Simulation summary

formula, symmetry, method, enthalpy of formation [eV/atom]
Ti3WZn2, P4/mmm, BLYP, -0.16